DFT results

r2SCAN+SOC run on cubic YPdLi4 [F-43m, No. 216] finished: electronic DOS in a window of about ±0.2 eV centered on the Fermi energy = 0.826 states/eV per atom
HSE06 run on Si3P4 [P63/m] finished: theoretical E_gap = 0.56 eV
LDA (VWN) run on Ru2CoNi2 [C2/m] (remark: doubtful: it includes the strain energy of another functional's geometry) finished: ΔH_mix relative to Ru2Co3 (R-3m) and Ru2Ni3 (R-3m) = 9.785 meV atom⁻¹
PBEsol run on LuCo2Ge2 [I4/mmm] finished: electronic DOS in a window of about ±0.2 eV centered on the Fermi energy = 0.596 states/eV per atom
PBEsol run on trigonal Ga3AlP2Sb2 [P3m1, No. 156] (remark: without LO-TO splitting) finished: highest-frequency Γ mode without LO–TO splitting = 411 1/cm
HSE06 run on trigonal InAl5As3Sb3 [P3m1, No. 156], -1.5% biaxial strain parallel to (11-20) finished: volume per atom = 26.5 Å³/atom
rMS-RPBEl run on tetragonal KSr2AsO [P4/mmm, No. 123] finished: volume per atom = 26.4 Å³/atom
HSE03 run on monoclinic YSAt [P21/m, No. 11] finished: theoretical minimum direct band gap = 3.714 eV
r2SCAN run on orthorhombic InGaAlAs3 [Pmm2, No. 25] finished: average electron effective mass = 0.07 m₀
PET-OMAD-S (machine-learned potential) run on rhombohedral KIO3 [R3m] finished: lowest q = 0 optical phonon frequency ν_opt (minus sign if imaginary) = 95.11 1/cm
PBEsol run on half-Heusler TiPtGe [F-43m, No. 216] (remark: without LO-TO splitting) finished: highest-frequency Γ mode without LO–TO splitting = 247 1/cm
SCAN+rVV10 run on tetragonal CuYTe2 [I-42d, No. 122] finished: direction-averaged hole mass mh (harmonic mean) = 1.874 m₀
MS-B86bl run on B2 CoZr [Pm-3m] (remark: not the ground state) finished: electronic DOS in a window of about ±0.2 eV centered on the Fermi energy = 0.585 states/eV per atom, average band velocity magnitude at EF = 5.264 10⁵ m/s, spin polarization around the Fermi energy = 53.22 %, max. atomic spin moment ms = 1.395 Bohr magnetons
r2SCAN run on rhombohedral cesium lead tribromide [R-3c, No. 167], +1.5% biaxial strain parallel to (0001) (remark: without LO-TO splitting) finished: highest-frequency Γ mode without LO–TO splitting = 154 1/cm
PBEsol run on tetragonal LaPdGa2Si [I4mm, No. 107] finished: volume per atom = 19.0 Å³/atom
EAM (force field) run on Pt4AgTi4Cu [Pmm2] finished: elastic-constant Debye temperature TD = 240.5 K
HSE06 run on cubic Ca2CuSi [Fm-3m, No. 225] finished: C44 = 42.39 GPa, polycrystalline Poisson's ratio ν (Hill average) = 0.279, longitudinal wave velocity of the polycrystalline aggregate = 5.027 km/s, polycrystalline shear wave velocity = 2.784 km/s, elastic-constant Debye temperature TD = 325.9 K
PBEsol run on triclinic PdPt7In4 [P-1, No. 2] finished: volume per atom = 16.4 Å³/atom
r2SCAN run on cubic strontium scandate [Fd-3m, No. 227] finished: E_form = -3.60 eV per atom
SCAN+rVV10 run on Au2SnTe3 [Cmc21] finished: electronic DOS in a window of about ±0.4 eV centered on the Fermi energy = 0.397 states/eV per atom
r2SCAN run on hexagonal TiNiCuAl [P63mc, No. 186] finished: resistivity ρ at 300 K = 61.5 μΩ·cm
evGW0@r2SCAN run on orthorhombic MgScGaO4 [Imma, No. 74] finished: theoretical minimum direct band gap = 5.774 eV
PET-OMAD-S (machine-learned potential) run on tetragonal BeLi2Cl4 [I-42m, No. 121] finished: lowest q = 0 optical phonon frequency ν_opt (minus sign if imaginary) = 65.92 1/cm
WC run on orthorhombic Ti2Ir2RhPt3 [Fmmm, No. 69] finished: theoretical E_gap = 0.00 eV